Q: What does SevenNet-l3i5 (machine-learned potential) give for SnRb2Br2Cl4 (space group I4/mmm, no. 139)?
A: The enthalpy of formation is -1.45 eV/atom.

Task: estimate the HSE06@PBE result for the (111) facet of cubic potassium hexabromoplatinate (space group Fm-3m, no. 225) (6.1 Å thick).
Answer: E_vac − E_VBM 7.08 eV